Calculated properties

Q: What does rev-vdW-DF2 give for SiH₂Br₂* → SiH₂Br* + Br* on Mo(321) (remark: this method missed its lab check; it probably has a faster way to split; the saddle is mainly another motion than the bond's breaking; further bonds break past the saddle)?
A: The forward barrier Ea,fwd, referenced to the adsorbed reactant is 0.00 eV and the saddle-point energy with respect to the gaseous reactant is -1.01 eV.